{"compound": "Nd2Fe2O3Se2", "space_group": "I4/mmm", "system": "(1 0 0) facet, thickness t = 3.9 Å", "method": "r2SCAN", "magnetic moment [μ_B/atom]": 1.56}
{"compound": "tau-manganese aluminum", "system": "substitutional Bi on the Mn site, 1-in-16 replacement", "method": "PBEsol", "density of states within about 0.4 eV of the Fermi energy [states/eV per atom]": 0.597, "spin polarization near EF [%]": -34.90, "M_tot per cell [μB]": 33.86, "max. atomic spin moment ms [μB]": 2.491}